Computed values

DFT-LDA run on PdPtSe₂O₆ (space group P-1) finished: mean electron effective mass = 1.45 m_e
r²SCAN+D3(BJ) run on anorpiment (arsenic trisulfide) (space group P-1) finished: mean electron effective mass = 0.83 m_e